First-principles data

Compound & Symmetry & System & Method & Remark & Log10 of the diffusivity in m²/s (100 °C) & Log10 of the diffusivity in m²/s (400 °C) & Log10 of the diffusivity in m²/s (800 °C) & Activation energy of diffusion (Arrhenius slope at 400 °C) [eV] & Log10 of the diffusion prefactor D0 in m²/s (400 °C) \\
\hline
CuAl2 & I4/mcm & chlorine interstitial migration, in the slowest direction, within the (001) plane & r2SCAN+rVV10 + harmonic transition-state theory on rescaled r2SCAN geometries and vibrations & not checked against measurements; most of the impurity would be trapped at vacancies, so a measured diffusivity would be lower & -33.4 & -21.2 & -15.5 & 2.03 & -6.0 \\
OsAl & Pm-3m & boron interstitial migration & r2SCAN+rVV10 + harmonic transition-state theory on rescaled r2SCAN geometries and vibrations & not checked against measurements & -30.1 & -19.1 & -14.0 & 1.83 & -5.5 \\
TiAl3 & I4/mmm & O migration by the interstitial mechanism, in the fastest direction, nearly isotropic & PBEsol + harmonic transition-state theory on rescaled r2SCAN geometries and vibrations & not checked against measurements & -11.9 & -9.6 & -8.5 & 0.38 & -6.8 \\
TiSi & Pnma & nitrogen interstitial migration, in the slowest direction, along [001] & r2SCAN+rVV10 + harmonic transition-state theory on rescaled r2SCAN geometries and vibrations & not checked against measurements & -27.1 & -17.9 & -13.6 & 1.53 & -6.4 \\
Ti2N & P42/mnm & fluorine interstitial migration, in the slowest direction, within the (001) plane & PBEsol + harmonic transition-state theory on rescaled r2SCAN geometries and vibrations & not checked against measurements & -38.4 & -24.5 & -18.1 & 2.29 & -7.4 \\
Ta2N & P-31m & oxygen interstitial migration, in the fastest direction, within the (001) plane & r2SCAN + harmonic transition-state theory & not checked against measurements & -23.3 & -15.9 & -12.4 & 1.24 & -6.6 \\
Co & P63/mmc & oxygen interstitial migration, ferromagnetic, in the slowest direction, nearly isotropic & RPBE + harmonic transition-state theory & this method missed its lab check on diffusivities & -18.0 & -12.9 & -10.6 & 0.83 & -6.7 \\
WN & Pm-3m & hydrogen interstitial migration, no tunneling & r2SCAN+rVV10 + harmonic transition-state theory on rescaled r2SCAN geometries and vibrations & not checked against measurements & -30.0 & -19.0 & -13.9 & 1.83 & -5.3 \\